| Crystal | Case | Method | Remark | Result |
|---|---|---|---|---|
| aqueous-phase scission of the tantalum–oxygen bond in TaO(OH)2-OTaO(OH)2 (a molecular model for Ta2O5) by the F⁻ ion | plus 2 explicit H2O, etchant conc. 1 M, route beginning with attachment of the incoming group to the metal | ωB97M-V/SMD//B3LYP-D4 | this method missed its lab check; includes the metal's uptake of water; the metal may hold too few waters; forms with a further bridge, which can be much lower, were left out | electronic energy of the reactant complex relative to the separated reactants -116.6 kJ/mol; electronic energy of the first transition state relative to the separated reactants (Ta-F forms) -116.0 kJ/mol; electronic energy of the intermediate relative to the separated reactants (with the bond whole and a new group other than water on the metal) -181.4 kJ/mol; electronic energy of the second transition state relative to the separated reactants (Ta-O breaks) -131.6 kJ/mol; electronic energy of the product complex relative to the separated reactants -130.2 kJ/mol |
| diamond (C) | B(C)–V(C) complex, total magnetization (μB): 0 for q = +1, 1 for q = 0 | HISS | such barriers missed their lab check, and real ones can be far lower | classical capture barrier from the configuration-coordinate curves (hole capture at charge 0) 1.37 eV; Marcus capture barrier (hole capture at charge 0) 1.13 eV |